At the DFT (r2SCAN) level, an O atom (bonded to 2 Ga and 1 Zn; 3.44 Å from the defect) at interstitial H (charge +1; as a hydroxyl; nearest metals Zn at 2.3 Å, Zn at 2.3 Å, In at 2.6 Å, Ga at 2.8 Å and In at 3.0 Å) in amorphous InGaZnO_x (In/Ga/Zn molar ratio 2/1/1) (remark: such values missed their lab check; a learned potential made the glass) shows an electric quadrupole coupling constant C_Q of the O-17 nucleus of 4.13 MHz and an EFG asymmetry parameter η of 0.31.